Calculated properties

LaAu2B2 (I4/mmm) was studied in optB88-vdW, where its atomic volume equals 16.3 Å^3/atom.